CeCuIn(20-21) in P-62m; r²SCAN; surface energy 1.1 J m⁻²
PbMg7Sc16O32 in P-43m, (210) surface; r²SCAN (remark: perhaps lowered by a distortion); surface energy 1.6 J m⁻²
NbMn2Ni9(113) in P4/mmm; r²SCAN; surface energy 2.2 J m⁻²
Ba4CaSn11O16(001) in Pm; r²SCAN; surface energy 0.4 J m⁻²
silver iron sulfide(116) in I-42d; r²SCAN; surface energy 0.7 J m⁻²
zinc thiogallate(112) in P-42m; r2SCAN+rVV10; surface energy 0.8 J m⁻²
Sc3ReO(100) in Pm-3m; r²SCAN; surface energy 1.5 J m⁻²
Zr5Se4(210) in I4/m; r²SCAN; surface energy 0.7 J m⁻²
Ba3SrRu2O9(11-1) in C2/c; r²SCAN (remark: may be polar); surface energy 1.0 J m⁻²
La3Pd4Zn4(011) in Immm; GGA-PBEsol; surface energy 1.1 J m⁻²
Al5O3N3 in Pmm2, (132) surface; r²SCAN; surface energy 2.2 J m⁻²
HfNb3(010) in Immm; r²SCAN; surface energy 2.0 J m⁻²
TiSi2-type titanium digermanide(131); r²SCAN; surface energy 1.3 J m⁻²
MnFeGa in P63/mmc, (11-24) surface; r²SCAN; surface energy 1.7 J m⁻²
Hf2AlSi2(211) in P4/mbm; r²SCAN; surface energy 1.4 J m⁻²
NaTa3N5(010) in Cmcm; r²SCAN; surface energy 1.0 J m⁻²